Simulation summary

Crystal	Space group	Method	Net moment [μB per atom]
Al$_{4}$LiPd$_{2}$	R3m	DFT-r2SCAN	0.00
MgGaSbSe	Pmn21	r2SCAN+rVV10	0.00
O$_{2}$SeY$_{2}$	I4/mmm	DFT-r2SCAN	0.00
In$_{2}$NbS$_{2}$	P$\bar{6}$m2	r2SCAN+rVV10	0.00
AgCdZn$_{2}$	Pmn2$_{1}$	DFT-r2SCAN	0.00
In$_{2}$MoO$_{8}$Ti	P2	r2SCANh	0.00
BNb$_{5}$Ti$_{2}$	Cmcm	DFT-PBEsol	0.00
SrRh2Al4Si2	P4/mmm	DFT-r2SCAN	0.00
chalcopyrite BeGeN$_{2}$	-	r2SCAN+rVV10	0.00
BaF$_{6}$Te	Cm	r2SCAN+rVV10	0.00
In$_{4}$O$_{6}$Sr	Cmcm	DFT-r2SCAN	0.00
Ge$_{2}$Te	Cmcm	r2SCAN+rVV10	0.00
OSc$_{2}$	Pn$\bar{3}$m	DFT-r2SCAN	0.00
BCuSSe	I2$_{1}$2$_{1}$2$_{1}$	DFT-r2SCAN	0.00
N$_{4}$SrTi$_{3}$	R$\bar{3}$m	DFT-r2SCAN	0.00
O$_{6}$V$_{2}$WZn	R3	r2SCAN+U	0.00
1T-NbTe$_{2}$	P$\bar{3}$m1	vdW-DF-cx	0.00
HgZnSe2	Pna21	DFT-HSE06	0.00
Cu$_{3}$O$_{5}$Pt$_{2}$	P4$_{2}$/m	r2SCAN+U	0.00
As$_{3}$Pd	Im$\bar{3}$	DFT-r2SCAN	0.00
Ge3P4	I-42m	DFT-r2SCAN	0.00
MgS	P4$_{2}$/mnm	DFT-r2SCAN	0.00
Mn2NH	R-3m	DFT-r2SCAN	0.00
ordered ZnSe$_{0.75}$S$_{0.25}$	P$\bar{4}$3m	r2SCAN+rVV10	0.00
Cs$_{2}$Te$_{3}$Zr	Cmcm	DFT-r2SCAN	0.00
Ca$_{2}$MgN	R$\bar{3}$m	DFT-r2SCAN	0.00
NiTe	R3m	DFT-r2SCAN	0.00
Tl2GeTe3	Pnma	DFT-r2SCAN	0.00
GaLu$_{3}$Se$_{2}$	I4/mmm	DFT-r2SCAN	0.00
YGaAs2	Pna21	DFT-r2SCAN	0.00
Hf$_{2}$N$_{9}$Ti$_{5}$	C2/m	DFT-r2SCAN	0.00
As$_{2}$MoTe$_{2}$	P6$_{3}$/mmc	r2SCAN+rVV10	0.00